RbLiZnO2 (C2/m) by MACE-MPA-0 (machine-learned potential) -> volume per atom 14.5 Å^3/atom